First-principles data

Q: What does r²SCAN+rVV10 give for NaAg5Cl12 (P-1)?
A: The hole effective mass at 15° from [111] is 10 m_e and the hole effective mass at 12° from [11−1] is 19 m_e.

Task: estimate the r²SCAN+rVV10 result for KGaCl4 (#52).
Answer: effective hole mass parallel to a 2.5 m_e, effective mass of holes in the b direction 5.9 m_e and hole effective mass along [001] 11 m_e